Na2ScSbTe4 in P2/m was studied in r2SCAN meta-GGA, where its elastic Debye temperature equals 217.3 K. Y2SeO6 in No. 121 (-3% biaxial strain in the (110) plane, other dimensions held) was studied in r2SCAN meta-GGA, where its energy relative to the unstrained cell equals 27.92 meV/atom and its mean in-plane stress, positive in tension equals -11.31 GPa. AgAuNiBi in No. 156 was studied in HSE06 hybrid DFT, where its volume equals 19.5 Å³/atom. HgPbSSe in No. 10 (at 4.5 GPa) was studied in r2SCAN meta-GGA, where its calculated band gap equals 0.00 eV. Within r2SCAN meta-GGA, Lu4CuIn3 in No. 123 (+2.4% biaxial strain in the (001) plane) (remark: doubtful) is found to have a density of states within about 0.2 eV of the Fermi level of 0.589 states/eV per atom and an energy relative to the unstrained cell of 5.558 meV/atom. BaSrZr2O6 in No. 44 (-1% uniaxial strain along [100]) was studied in r2SCAN meta-GGA, where its lattice constant a equals 5.834 Å, its lattice constant b equals 8.304 Å, its lattice constant c equals 5.925 Å, its density equals 5.824 g/cm³, its mean distance to the nearest neighbour equals 2.201 Å and its shortest distance from O to its first shell of neighbours equals 2.088 Å. Co6Pd5Ni in No. 71 was studied in EAM (force field) (remark: doubtful: it relaxed to a cell whose proportions differ from the given one's by over 8%), where its lowest optical phonon at the zone centre (negative if imaginary) equals 90.90 cm⁻¹. TiZrSnS6 in No. 148 (R-3 order with 0% unlike pairs) was studied in PBE0, where its calculated band gap equals 1.99 eV. Within vdW-DF-cx, AgCu in No. 166 (+1.5% uniaxial strain along [0001]) is found to have a calculated band gap of 0.00 eV. Cs4RbKSb2 in No. 187 was studied in TPSS (remark: doubtful: it includes the strain energy of another functional's geometry), where its energy of formation equals -0.42 eV/atom. MoRuIrO6 in P-3m1 (P-3m1 order with 33% unlike pairs) was studied in optPBE-vdW (remark: not the ground state; doubtful: it includes the strain energy of another functional's geometry), where its energy relative to the P3m1 order equals 2.303 meV/atom. Within GGA-PBEsol, HgTlN3O6 in No. 146 is found to have a volume of 14.7 Å³/atom. CsRbLa2O4 in No. 187 (-1% uniaxial strain along [1-100]) was studied in HSE06 hybrid DFT, where its mean transverse strain equals 0.311 %. Within r2SCAN meta-GGA, In2Al4PSb5 in No. 156 is found to have a volume of 29.7 Å³/atom. Within MACE-MPA-0 (machine-learned potential), Ni7Cd in No. 225 is found to have a shear modulus (Hill average) of 77.74 GPa, a Young's modulus (Hill average) of 202.8 GPa, an elastic constant C11 of 231.8 GPa, an elastic constant C12 of 142.9 GPa, an elastic constant C44 of 113.0 GPa and a Poisson's ratio (Hill average) of 0.304. alpha-germanium selenide in No. 62 (-1.5% uniaxial strain along [010]) was studied in r2SCAN meta-GGA, where its mean electron mass equals 0.25 m_e.